Simulation summary

We ran LDA+SOC on W3MoSe4Te2S2 in Pm (remark: doubtful: it includes the strain energy of another functional's geometry) and found that its mixing energy relative to W3MoSe4Te4 and W3MoSe4S4 in the Pm structure is 12.76 meV/atom. When W3MoSe4Te3S in Pm is calculated with LDA+SOC (remark: doubtful: it includes the strain energy of another functional's geometry), the mixing energy relative to W3MoSe4Te4 and W3MoSe4S4 in the Pm structure is 12.90 meV/atom.